At the DFT-HSE06 level, Ba4Bi2O (space group I4mm) shows a calculated minimum direct energy gap of 1.07 eV and a calculated E_g (with SOC) of 0.49 eV.

At the DFT-HSE06 level, Bi2GeO5 (space group Cmc2_1) shows a calculated minimum direct energy gap of 3.86 eV and a calculated E_g (with SOC) of 3.48 eV. In the lab, Bi2GeO5 (orthorhombic, Cmc21) shows an optical gap of 3.35 eV (powder, nanostructure, from absorption edge near 370 nm, nanosheet microflowers, UV-vis diffuse reflectance).

According to DFT-HSE06, Mg2O3Zn (space group Immm) has a calculated minimum direct energy gap of 5.40 eV.

According to r²SCAN+rVV10, Pa2S6V (space group P2_1/c) has a calculated minimum direct energy gap of 0.29 eV and a calculated E_g (with SOC) of 0.07 eV.

At the DFT-HSE06 level, AlAsSZn (space group R3m) shows a calculated minimum direct energy gap of 2.27 eV.

According to DFT-HSE06, AlCNSi (space group P3m1) has a calculated minimum direct energy gap of 5.36 eV.

At the DFT-r2SCAN level, Al2S6Zn3 (space group R3) shows a calculated minimum direct energy gap of 3.17 eV.

According to DFT-HSE06, CdMgS4Zn2 (space group I-4) has a calculated minimum direct energy gap of 3.23 eV.

According to DFT-HSE06, O8SnTi3 (space group Cmmm) has a calculated minimum direct energy gap of 3.36 eV and a calculated E_g (with SOC) of 3.36 eV.